Computed values

Compound & System & Theory & Result \\
\hline
Ru(Me-amd)2 adsorbed on Ru(10-11) & Me-amd: N,N'-dimethylacetamidinate & rev-vdW-DF2 & net Bader charge on the adsorbate -0.76 e; work function change on adsorption (one adsorbate per 1.59 nm²) -1.35 eV; highest harmonic wavenumber of the adsorbate 3035 cm-1 \\
HCl adsorbed on α-quartz SiO2(10-10) with 7.6 vicinal silanols per nm² & 0.76 intact molecules per nm² & r2SCAN+rVV10 & net Bader charge on the adsorbate -0.01 e; vacuum level shift on adsorption 0.14 eV \\
CHCCHCC(ads) on Mo(110) & - & rev-vdW-DF2 & net Bader charge on the adsorbate -2.23 e; work function change on adsorption (one adsorbate per 1.12 nm²) -0.24 eV; highest harmonic wavenumber of the adsorbate 3027 cm-1 \\